First-principles data

Mg$_4$As$_2$S (P4/mmm, No. 123) by MACE-MPA-0 (machine-learned potential) → shear modulus (Hill average) 23.97 GPa, Young's modulus (Hill average) 62.25 GPa, elastic constant C11 90.55 GPa, elastic constant C12 26.96 GPa, elastic constant C13 26.01 GPa, elastic constant C33 130.6 GPa